Within r²SCAN on HSE06 geometries, the Cl_C–V_C center in 4H-carborundum (4H polytype, charge +2, spin 1/2, on the quasi-cubic site of C and the quasi-cubic site of C, about C1 symmetry, nucleus: Si with 3 C at 1.87 to 1.90 Å and 1 Si at 2.65 Å, with the most spin) is found to have a spin density integrated over the atom's Voronoi cell of 0.246 electrons.
B on Si's site next to interstitial Mn in diamond cubic Si in Fd-3m (charge +1, spin 5/2, about C3v symmetry, nucleus: Si with 4 Si at 2.35 to 2.36 Å, 4.84 Å from the atom with the most spin, mean of 3 alike) was studied in HSE06, where its spin density integrated over the atom's Voronoi cell equals 0.021 electrons, its s-orbital spin population in the atom's PAW sphere equals 0.002 electrons, its p-orbital spin population in the atom's PAW sphere equals 0.007 electrons and its d-projected spin magnetization within the atom's PAW sphere equals 0.001 electrons.
Within HSE06, the Si_Hf–V_O center in monoclinic hafnium dioxide (charge +1, spin 1/2, on the O site with 3 Hf at a mean 2.08 Å, about C1 symmetry, nucleus: Si with 4 O at 1.67 to 1.72 Å, part of the defect, 3.33 Å from the atom with the most spin) (remark: this charge is never the stable one) is found to have a spin density integrated over the atom's Voronoi cell of 0.013 electrons, a p-orbital spin population in the atom's PAW sphere of -0.001 electrons and a d-projected spin magnetization within the atom's PAW sphere of 0.001 electrons.